formula, case, method, remark, result
"rhodium (100) surface, bare before adsorption, with 0.9 × 10¹⁴ Br atoms/cm² adsorbed", "reaction HBr(g) → Br(surface) + 1/2 H2(g), 1.15 nm² cell", rev-vdW-DF2//r²SCAN+rVV10, r2SCAN+rVV10 missed its lab check, mean reaction energy (from zero up to this coverage) -2.02 eV
"initially bare Si0.5Ge0.5(100), with buckled dimers (p(2×2)), after adsorbing 9.8 Cl per nm²", "reaction Cl(g) → Cl(surface), 1.23 nm² cell", HSE06//r²SCAN+rVV10, "r2SCAN+rVV10 missed its lab check on metals; a rebuilt layer, which a real surface needn't reach; one random arrangement of the alloy", mean reaction energy (from zero up to this coverage) -3.32 eV
"initially bare rutile TiO2(110), after replacing 2.6 O per nm² by S", "reaction O(surface) + H2S(g) → S(surface) + H2O(g), 1.15 nm² cell", RPBE//r²SCAN+rVV10, not checked against measurements; sensitive to the slab's thickness, mean reaction energy (from zero up to this coverage) 0.84 eV; mean reaction energy (from 1.7 per nm² up to this coverage) 0.73 eV
"silver (100) surface, bare before adsorption, with 12.0 × 10¹⁴ O atoms/cm² adsorbed", "reaction 1/2 O2(g) → O(surface), 1.33 nm² cell", r²SCAN+rVV10, "this method missed its lab check; a rebuilt layer, which a real surface needn't reach", mean reaction energy (from zero up to this coverage) -0.62 eV; mean reaction energy (from 9.0 per nm² up to this coverage) -0.37 eV
"initially bare GaAs(110), after adsorbing 3.0 Cl per nm²", "reaction 1/2 Cl2(g) → Cl(surface), 1.35 nm² cell", HSE06//r²SCAN+rVV10, "r2SCAN+rVV10 missed its lab check on metals; a rebuilt layer, which a real surface needn't reach", mean reaction energy (from zero up to this coverage) -1.80 eV; mean reaction energy (from 1.5 per nm² up to this coverage) -2.12 eV
"ruthenium (10-10) surface, bare before adsorption, with 1.1 × 10¹⁴ Br atoms/cm² adsorbed", "reaction HBr(g) → Br(surface) + 1/2 H2(g), 0.92 nm² cell", RPBE//r²SCAN+rVV10, r2SCAN+rVV10 missed its lab check; r2SCAN+rVV10's magnetism here may be an artefact, mean reaction energy (from zero up to this coverage) -1.59 eV
"initially bare Si(100), with buckled dimers (p(2×2)), after adsorbing 1.7 S per nm²", "reaction S(g) → S(surface), 1.18 nm² cell", RPBE//r²SCAN+rVV10, r2SCAN+rVV10 missed its lab check on metals, mean reaction energy (from zero up to this coverage) -4.38 eV
clean hexagonal La2O3(0001) surface after substitution of 1.7 O nm⁻² by 2 Cl each, "reaction O(surface) + 2 HCl(g) → 2 Cl(surface) + H2O(g), 1.20 nm² cell", RPBE//r²SCAN+rVV10, not checked against measurements, mean reaction energy (from zero up to this coverage) -1.80 eV; mean reaction energy (from 0.8 per nm² up to this coverage) -1.84 eV
"rearranged form of bare β-Si3N4(0001), after adsorbing 2.7 H per nm²", "reaction 1/2 H2(g) → H(surface), 1.50 nm² cell", r²SCAN+rVV10, not checked against measurements; its edge-sharing tetrahedra may be unusually reactive, mean reaction energy (from zero up to this coverage) -1.43 eV
"Ge(100)-(2×1) passivated with one H per dimer atom, in which 6.3 H/nm² have been swapped for F", "reaction H(surface) + HF(g) → F(surface) + H2(g), 1.28 nm² cell", RPA@PBEsol//r²SCAN+rVV10, r2SCAN+rVV10 missed its lab check on metals, mean reaction energy (from zero up to this coverage) -0.21 eV
"GaN(10-10), with one F on each top Ga and one H on each top N, after replacing 4.1 N per nm² by 3 F each", "reaction N(surface) + 3 HF(g) → 3 F(surface) + NH3(g), 0.99 nm² cell", rev-vdW-DF2//r²SCAN+rVV10, not checked against measurements, mean reaction energy (from zero up to this coverage) -1.31 eV; mean reaction energy (from 3.0 per nm² up to this coverage) -1.47 eV
F-for-H exchanged 4H-SiC(000-1) (6.1 per nm²) starting from one H on every top C, "reaction H(surface) + 1/2 F2(g) → F(surface) + 1/2 H2(g), 0.98 nm² cell", HSE06//r²SCAN+rVV10, "r2SCAN+rVV10 missed its lab check on metals; a rebuilt layer, which a real surface needn't reach; on the hexagonally stacked one of this polytype's two terraces", mean reaction energy (from zero up to this coverage) -2.16 eV
initially bare (1-102) surface of α-Al2O3 after O → 2 Cl exchange at 4.1 O sites per nm², "reaction O(surface) + 2 HCl(g) → 2 Cl(surface) + H2O(g), 1.22 nm² cell", HSE06//r²SCAN+rVV10, "not checked against measurements; a rebuilt layer, which a real surface needn't reach", mean reaction energy (from zero up to this coverage) -0.96 eV; mean reaction energy (from 1.6 per nm² up to this coverage) -0.86 eV
I/TiN(100) with 5.6 I atoms nm⁻² adsorbed on the originally clean surface, "reaction HI(g) → I(surface) + 1/2 H2(g), 0.71 nm² cell", rev-vdW-DF2//r²SCAN+rVV10, not checked against measurements, mean reaction energy (from zero up to this coverage) -1.57 eV
"rearranged form of bare C54-TiSi2(001), after adsorbing 11.5 S per nm²", "reaction S(g) → S(surface), 1.57 nm² cell", r²SCAN+rVV10, "not checked against measurements; a rebuilt layer, which a real surface needn't reach", mean reaction energy (from zero up to this coverage) -4.61 eV
"molybdenum (211) surface, bare before adsorption, with 2.1 × 10¹⁴ S atoms/cm² adsorbed", "reaction S(g) → S(surface), 0.97 nm² cell", r²SCAN+rVV10, this method missed its lab check; r2SCAN+rVV10's magnetism here may be an artefact, mean reaction energy (from zero up to this coverage) -6.23 eV
"niobium (110) surface, bare before adsorption, with 26.1 × 10¹⁴ F atoms/cm² adsorbed", "reaction HF(g) → F(surface) + 1/2 H2(g), 0.92 nm² cell", rev-vdW-DF2//r²SCAN+rVV10, "r2SCAN+rVV10 missed its lab check; a rebuilt layer, which a real surface needn't reach", mean reaction energy (from zero up to this coverage) -1.47 eV
O/InP(110) with 8.2 O atoms nm⁻² adsorbed on the originally clean surface, "reaction 1/2 O2(g) → O(surface), 1.47 nm² cell", rev-vdW-DF2//r²SCAN+rVV10, "r2SCAN+rVV10 missed its lab check on metals; a rebuilt layer, which a real surface needn't reach", mean reaction energy (from zero up to this coverage) -3.00 eV; mean reaction energy (from 4.1 per nm² up to this coverage) -3.02 eV
"hydroxylated monoclinic ZrO2(001), with 7.5 bridging OH per nm², after replacing 3.7 OH per nm² by Br", "reaction OH(surface) + HBr(g) → Br(surface) + H2O(g), 1.07 nm² cell", (RPA+rSE)@PBEsol//r²SCAN+rVV10, not checked against measurements; rSE may overbind here, mean reaction energy (from zero up to this coverage) 0.05 eV
H/ZrN(100) with 9.5 H atoms nm⁻² adsorbed on the originally clean surface, "reaction H(g) → H(surface), 0.84 nm² cell", r²SCAN+rVV10, not checked against measurements, mean reaction energy (from zero up to this coverage) -2.49 eV
"H-covered cubic TaN(100) at a coverage of 2.6 H atoms/nm², starting from the clean surface", "reaction 1/2 H2(g) → H(surface), 0.77 nm² cell", rev-vdW-DF2//r²SCAN+rVV10, not checked against measurements; r2SCAN+rVV10's magnetism here may be an artefact; the starting surface has a lower form, mean reaction energy (from zero up to this coverage) -0.31 eV; mean reaction energy (from 1.3 per nm² up to this coverage) -0.29 eV
"initially bare α-MoO3(010), after adsorbing 3.1 HBr per nm²", "reaction HBr(g) → HBr(surface, split or whole), 1.29 nm² cell", rev-vdW-DF2//r²SCAN+rVV10, "not checked against measurements; a rebuilt layer, which a real surface needn't reach; the slab may be too thin", mean reaction energy (from zero up to this coverage) -0.36 eV; mean reaction energy (from 1.5 per nm² up to this coverage) -0.55 eV
"F-modified m-HfO2(001) with 7.6 nm⁻² bridge-bonded F, after 2:1 F-for-O substitution of 1.9 O nm⁻²", "reaction O(surface) + 2 HF(g) → 2 F(surface) + H2O(g), 1.05 nm² cell", r²SCAN+rVV10, "not checked against measurements; a rebuilt layer, which a real surface needn't reach; the starting surface has a lower form", mean reaction energy (from zero up to this coverage) -1.97 eV; mean reaction energy (from 0.9 per nm² up to this coverage) -1.91 eV